crystal & symmetry & case & method & remark & E_surf [J/m2] \\
\hline
monoclinic MgPt2Si2(010) & C2/m, #12 & 10.3 Å film & r2SCAN+SOC & - & 2.12 \\
orthorhombic V5Ir(010) & Cmmm, #65 & 12.5 Å film & DFT (LDA) & doubtful: it includes the strain energy of another functional's geometry & 3.65 \\
WTi2VC4 & C2/m & (010) surface, 4.5 Å film & HSEsol & doubtful: it includes the strain energy of another functional's geometry & 3.85 \\
orthorhombic PtAg2Cu3(110) & Pmmm, #47 & 4.4 Å film & EAM (force field) & - & 1.34 \\